First-principles data

KGaGeO4 in I-4, -3% uniaxial strain along [110] by r2SCAN meta-GGA => CBM effective mass 0.52 m₀
GaTaZrC in P-3m1, trigonal by r2SCAN meta-GGA => volume per atom 15.5 Å^3/atom
BiIn5Ag2Ni2 in P3m1, trigonal, at p = 1.5 GPa by GGA-PBEsol => density of states N(E) averaged over approximately EF ± 0.2 eV 0.464 states/eV per atom
ZrZnO3 in R3c, rhombohedral by mTASK => CBM effective mass 0.73 m₀
YCa2Se3 in P-3m1, trigonal by GGA-PBEsol => volume per atom 24.3 Å^3/atom
Al5P2AsSb2 in R3m, rhombohedral, R3m-ordered, unlike-pair fraction 21% by PET-MAD-S 1.6 (machine-learned potential) => heat of formation -0.45 eV atom⁻¹
MgCd2Zn2O5 in Cm by BEEF-vdW => harmonic mean of the directional hole effective masses 0.424 m₀
Bi2CuLu in P4/nmm, tetragonal by GGA-PBEsol => computed band gap Eg 0.00 eV
InGaSTe in Ima2, at 4.5 GPa by HSE06 hybrid DFT (remark: doubtful: the gap is so narrow that the bands may be inverted) => harmonic mean of the directional hole effective masses 0.183 m₀
SrSi6 in P4/mmm by HSE06 hybrid DFT => computed band gap Eg 0.00 eV
BiLa3Se2 in P-3m1, trigonal, at p = 1.5 GPa by vdW-DF2 => density of states N(E) averaged over approximately EF ± 0.2 eV 0.642 states/eV per atom
AlFe2Re in F-43m, cubic, keeping the MnFe2Al lattice by SCAN (remark: doubtful) => density of states N(E) averaged over approximately EF ± 0.2 eV 0.976 states/eV per atom, average Fermi velocity 2.455 10⁵ m/s, DOS spin polarization near EF 21.46 %, maximum site-projected spin moment 2.215 μB
TaTi2Si2C5 in P3m1 by GGA-PBEsol => compression modulus 191 GPa
C4H5BrClN3 in P-1, triclinic, +4.5% biaxial (001) strain at constant perpendicular cell length by r2SCAN+rVV10 => CBM effective mass 3.55 m₀
Ru2PtNiBa2Ge4 in P-4m2, tetragonal, +2.25% biaxial (001) strain at constant perpendicular cell length by r2SCAN meta-GGA => mean nearest-neighbor separation 2.659 Å, shortest center-to-vertex distance in the Pt coordination polyhedron 2.470 Å, longest Pt bond length in the first coordination shell 2.470 Å
ZrSn2S4Se2 in C2/m by HSE06+D3 => computed band gap Eg 1.16 eV
TaMg3O4 in Cmmm, orthorhombic by r2SCAN meta-GGA => volume per atom 9.8 Å^3/atom
SnLaSr2O in P4/mmm, tetragonal by r2SCAN meta-GGA (remark: without LO-TO splitting) => highest-frequency Γ mode without LO–TO splitting 313 cm^-1
PdTl2F3Br in Amm2, orthorhombic, applied [001]–[100] shear of +6.75% by AM05 => harmonic mean of the directional hole effective masses 1.065 m₀, energy relative to the unstrained structure 1.373 meV/atom, σ_shear 0.285 GPa
SrRb2F2I2 in I4/mmm, tetragonal by GGA-PBEsol => lowest zone-centre optic mode frequency (negative when imaginary) 22.18 cm^-1
Lu4P3Bi in Pm-3m by SOGGA11 => heat of formation -1.52 eV atom⁻¹
GaVF3 in Pm-3m, cubic, biaxially strained by -1% in the (001) plane by r2SCAN0 => maximum site-projected spin moment 2.418 μB, energy relative to the unstrained structure 1.746 meV/atom, average in-plane normal stress (+ tensile, − compressive) -2.055 GPa
InFe7N2 in Fm-3m, cubic, +1.5% biaxial (001) strain at constant perpendicular cell length by HSE06 hybrid DFT => computed band gap Eg 0.00 eV
SnZnK2Se4 in I-42m, tetragonal by GGA-PBEsol => volume per atom 26.5 Å^3/atom